Computed values

| Compound | Symmetry | Functional | Result |
|---|---|---|---|
| monoclinic PdPtBi | C2/m, monoclinic | DFT (r2SCAN) | N(EF) 0.45 per eV per atom |
| monoclinic C6H4BO2Br | C2/c, monoclinic | r2SCAN+rVV10 shifted to the HSE06 gap | n(589 nm) nearly ⊥ ab 1.55; refractive index at 589 nm for light polarized at 6° to a 1.86; index of refraction for b-polarized light (589 nm) 2.02 |
| tetragonal Co2ZnGa | P4/mmm, tetragonal | DFT (r2SCAN) | occupation n_4p per Ga atom 2.6; EF-referenced center of mass of the occupied Ga 4p partial DOS -4.27 eV |
| hexagonal HoCd2 | P6/mmm, hexagonal | DFT (r2SCAN) | absorptive part of the interband relative permittivity at 3 eV 11; absorptive part of the interband relative permittivity at 5 eV 6.7 |